First-principles data

| formula | system | method | remark | ¹¹⁵In quadrupole coupling C_Q (eQV_zz/h) [MHz] |
|---|---|---|---|---|
| low-density non-crystalline InGaZnO$_4$ (mass density 5.24 g/cm³) | In atom (bonded to 5 O; 3.98 Å from the defect) at an O vacancy (charge +2; the missing O was bonded to 1 Ga and 2 Zn; nearest metals Zn at 1.9 Å, Zn at 2.0 Å, Ga at 2.2 Å, Zn at 3.3 Å and Ga at 3.5 Å) | HSE06 on r2SCAN geometries | such values missed their lab check, which had only other elements; a learned potential made the glass | -162 |